Calculated properties

According to r2SCAN ΔSCF on r2SCAN+rVV10 geometries, a surface Zn atom (bonded to 4 O; 1.2 Å below the adsorbate-free surface's top heavy atom; one of 3 alike) beside the adsorbed product of the step O-H* + InMe2(dmp) → O-InMe(dmp)* + CH4 (dmp = 3-dimethylaminopropyl) on hydroxylated wurtzite ZnO(0001), with 5.6 bridging OH per nm² (coverage 0.92 per nm²) (remark: its lab check passed, but had no case like this; the slab has an unscreened polarization field; the slab's own field lowers the top's lines by roughly 0.2 eV against the substrate's; the product may have lower forms) has a core-level Zn 2p3/2 binding-energy shift (relative to the substrate's own line) of 0.59 eV and an initial-state part of the Zn 2p3/2 shift (relative to the substrate's own line) of 0.41 eV. According to HSE06 ΔSCF on r2SCAN+rVV10 geometries, a surface Zn atom (bonded to 4 O; 2.5 Å below the adsorbate-free surface's top heavy atom) beside the adsorbed product of the step O-HfCl3* + H2O → O-HfCl2(OH)* + HCl (earlier: HfCl4 binds at O-H and loses Cl as HCl) on amorphous InGaZnO4 with 6.9 OH per nm² (coverage 0.86 per nm²) (remark: its lab check passed, but had no case like this; one small patch, and a learned potential made the glass; the surface is metastable, as it has a lower form; the product may have lower forms) has a core-level Zn 2p3/2 binding-energy shift (relative to the substrate's own line) of 0.13 eV. At the HSE06 ΔSCF on r2SCAN+rVV10 geometries level, a Zn atom (in C2H5Zn; bonded to C, and to 2 O of the surface) of the adsorbed product of the step O-H* + ZnEt2 → O-ZnEt* + C2H6 on amorphous Al2O3 surface at a coverage of 7.2 OH per nm² (adsorbed at an areal density of 0.90/nm²) (remark: not checked against measurements; one small patch, and a learned potential made the glass; the surface is metastable, as it has a lower form; the product may have lower forms) shows a core-level Zn 2p3/2 binding-energy shift (relative to Zn bonded to 2 C in gaseous ZnEt2) of -0.65 eV. At the PBEsol ΔSCF on r2SCAN+rVV10 geometries level, a Zn atom (in CH3Zn; bonded to C, and to 3 Co of the surface) of reacted ZnMe2 (split into CH3Zn (on Co) and CH3 (on Co)) on clean Co(0001) surface (adsorbed at an areal density of 1.19/nm²) (remark: not checked against measurements; other products may be lower) shows a core-level Zn 2p3/2 binding-energy shift (relative to Zn bonded to 2 C in gaseous ZnMe2, after adding the adsorbate-free surface's work function) of -2.47 eV.